| crystal | space group | case | functional | remark | result |
|---|---|---|---|---|---|
| TiW8 | I4/mmm | - | Meep, on r²SCAN | - | contrast of the mask's dense lines 90.1 %; mask's difference in best focus between two pitches 11.2 nm |
| LaSc3S6 | P21/m | - | r²SCAN+rVV10 | - | energy of formation -2.3 eV per atom |
| YIrGe | Pnma | - | r²SCAN, with independent particles | - | film's extinction coefficient k at 193 nm 1.88; film's refractive index n at 193 nm 1.94; thickness for an optical density of 3 at 193 nm 57 nm |
| AgHgSbSe2 | P21/m, No. 11 | (110) surface | r²SCAN+rVV10 | perhaps lowered by a distortion | surface energy 0.2 J/m² |
| ordered MgSn0.5Si0.5P2 | I-4, No. 82 | - | HSE06 | - | energy of formation -0.4 eV per atom |
| Tl3BS3 | P21/m | - | r²SCAN+rVV10 | - | net moment 0.0 μB per atom |
| Li3S3Y | R-3, No. 148 | - | r²SCAN | - | net moment 0.0 μB per atom |
| ErGe2Ir | Immm, No. 71 | (001) surface | r²SCAN | - | work function 2.9 eV |
| Cu2In2La | P4/nmm, No. 129 | (100) surface | r²SCAN+rVV10 | - | work function 4.0 eV |
| AuF6Ni | P-1, No. 2 | - | Boltzmann equation in r²SCAN | - | share of the lattice thermal conductivity that is tunnelling between modes at 300 K by the Boltzmann equation in r2SCAN 7.45 %; mean width of the phonons, as a share of their frequency, at 300 K by the Boltzmann equation in r2SCAN 3.28 % |
| ordered Ga0.5Al0.5Sb | P-4m2, No. 115 | temperature: 300, mass of: Al, mass: 69.7 | Boltzmann equation in r²SCAN+rVV10, with Al's mass set to 69.7 | - | mean lattice thermal conductivity at 300 K by the Boltzmann equation in r2SCAN, with one element's mass changed 37.30 W/(m K); lattice thermal conductivity in its best direction at 300 K by the Boltzmann equation in r2SCAN, with one element's mass changed 37.52 W/(m K); lattice thermal conductivity in its worst direction at 300 K by the Boltzmann equation in r2SCAN, with one element's mass changed 36.86 W/(m K); ratio of the best direction's lattice thermal conductivity to the worst's at 300 K by the Boltzmann equation in r2SCAN, with one element's mass changed 1.02; mean lattice thermal conductivity with one isotope of each element at 300 K by the Boltzmann equation in r2SCAN, with one element's mass changed 37.99 W/(m K); mean width of the phonons, as a share of their frequency, at 300 K by the Boltzmann equation in r2SCAN, with one element's mass changed 0.50 % |
| FeNbTe3 | P21/m, No. 11 | - | r²SCAN with the gap of HSE06, with independent particles | - | film's extinction coefficient k at 365 nm 1.76; film's refractive index n at 365 nm 2.59 |
| molybdenum ditelluride (MoTe2) | R3m, No. 160 | - | AMSET without the carriers' screening of phonons (r²SCAN's bands fitted to HSE06's, with spin-orbit coupling) | - | mobility of holes at 900 K by AMSET 16 cm²/(V s); peak power factor with holes at 900 K by AMSET 89.9 μW/(cm K²); Seebeck coefficient with 10¹⁹ holes per cm³ at 900 K by AMSET 535 μV/K; peak figure of merit with holes at 900 K for an assumed lattice 2.62; mobility of holes at 900 K by AMSET along the second-best axis 23 cm²/(V s); rate at which polar phonons scatter holes in the pure crystal at 900 K 29.7 per ps |
| AgGaSTe | Cc, No. 9 | - | r²SCANh | - | computed band gap 1.7 eV |
| Ba3GaN3 | P63/m, No. 176 | - | HSE06, on the structure from r²SCAN | - | electronic permittivity in HSE06 5.83 |
| Hf5NSi3 | P63/mcm, No. 193 | - | r²SCAN, from the Fermi surface | - | mean plasma frequency 2.80 eV |
| CoGa8Lu2 | P4/mmm, No. 123 | (100) surface, without spin polarization | r²SCAN | - | surface energy 1.2 J/m² |
| ordered Cs0.5K0.5BH4 | R-3m, No. 166 | - | perturbation theory (r²SCAN) | - | electronic permittivity, as AMSET was given it 2.3 |
| BaTe3 | P-421m | - | PBE0 | - | computed band gap 2.2 eV |
| niobium triselenide (NbSe3) | P21/m, No. 11 | (20-1) surface | r²SCAN+rVV10 | - | surface energy 0.3 J/m² |
| scheelite-type SrMoO4 | I41/a | (001) surface | r²SCAN | - | ionization potential 7.4 eV |
| Pt2InTe3 | P-3m1 | - | r²SCAN+rVV10 | - | energy of formation -0.5 eV per atom |
| ordered Sc0.5Ga0.5N | Pna21, No. 33 | - | r²SCAN | - | volume 13 Å³ per atom |
| BaNbS3 | Pm-3m, No. 221 | (210) surface | r²SCAN | - | work function 4.0 eV |
| In4GeSb2Te | I-42m | - | HSE06 | - | computed least direct gap 0.38 eV |
| Ge3Nb4Ta | I4/mcm, No. 140 | (411) surface | r²SCAN | - | surface energy 2.2 J/m² |
| M-type yttrium tantalate | - | - | Boltzmann equation in r²SCAN | - | share of the lattice thermal conductivity that is tunnelling between modes at 300 K by the Boltzmann equation in r2SCAN 7.11 %; ratio of the best direction's lattice thermal conductivity to the worst's at 300 K by the Boltzmann equation in r2SCAN 1.48; lattice thermal conductivity in r2SCAN at 300 K in the worst direction 4.36 W/(m K); mean width of the phonons, as a share of their frequency, at 300 K by the Boltzmann equation in r2SCAN 2.17 %; mean lattice thermal conductivity at 300 K by the Boltzmann equation in r2SCAN 5.62 W/(m K) |
| Bi2S4Sn | R-3m, No. 166 | - | r²SCAN's bands fitted to HSE06's (with spin-orbit coupling) | - | band gap of the bands used, in HSE06 with spin-orbit coupling 0.46 eV |
| CuMgGaTe3 | C2221 | - | HSE06 | - | computed least direct gap 1.71 eV |
| dicobalt silicide (Co2Si) | Pnma, No. 62 | - | r²SCAN+rVV10, from the optical spectrum | - | plasma energy of the free electrons 3.06 eV |
| Cu2RhZr | Pmmn, No. 59 | - | r²SCAN+rVV10 | - | energy of formation -0.4 eV per atom |
| Bi2CaMgSr | Cmc21, No. 36 | - | r²SCAN+rVV10 | - | lattice thermal conductivity in its best direction at 300 K by the Boltzmann equation in r2SCAN 2.22 W/(m K) |